Within PET-OMat-S (machine-learned potential), ilmenite-type MnGeO3 in #148 (+2.4% biaxial strain in (0001), no Poisson relaxation) is found to have an energy relative to the unstrained cell of 16.15 meV/atom and a mean in-plane stress, positive in tension of 9.335 GPa.
Zr3NbC4 in R-3m (+2% biaxial strain in the (0001) plane) was studied in DFT (PBEsol), where its lattice constant a equals 3.325 Å, its lattice constant c equals 31.59 Å, its density equals 6.828 g/cm³, its mean distance to the nearest neighbour equals 2.316 Å, its shortest distance from Nb to its first shell of neighbours equals 2.279 Å and its longest distance from Nb to its first shell of neighbours equals 2.279 Å.
InAg3O2 in #67 (pressurized to 6 GPa) was studied in DFT (r2SCAN), where its volume equals 16.1 Å³ per atom.
Co2WTeO8 in #3 was studied in DFT (PBE), where its net moment equals 0.50 μB per atom.
CsSnBrCl2 in #123 was studied in DFT (PBEsol), where its energy of formation equals -1.44 eV per atom.
Within GFN1-xTB (tight binding), AlB5As6 in P-62m (remark: doubtful: it relaxed to a cell whose proportions differ from the given one's by over 8%) is found to have a mean electron mass of 0.14 electron masses.
Within DFT (PBEsol), Al4Hf3C6 in R-3m (-2.25% biaxial strain in the (0001) plane) is found to have a strain normal to the (0001) plane of 1.019 %.
Within DFT (r2SCAN), C3Si7 in I-4m2 is found to have a density of 2.627 g/cm³, a mean distance to the nearest neighbour of 2.090 Å, a lattice constant a of 3.419 Å, a lattice constant c of 25.15 Å and a mean distance from the C site to its 4 nearest neighbours of 1.921 Å.
Within DFT (PBE), SnHg2Zn2S5 in #44 is found to have an energy of formation of -0.38 eV per atom.
GaB2N3 in #155 (keeping the AlB2N3 lattice) was studied in rVV10 (remark: doubtful: the gap is so narrow that the bands may be crossed or inverted), where its calculated band gap equals 0.11 eV.
ordered In0.5Al0.5Sb in #115 (-0.75% (001) biaxial strain) was studied in MACE-MPA-0 (machine-learned potential) (remark: without LO-TO splitting), where its top optical phonon equals 284 cm⁻¹.
Within DFT (LDA), ZrSiTe in P4/nmm is found to have a lowest optical phonon at the zone centre (negative if imaginary) of 88.66 cm⁻¹.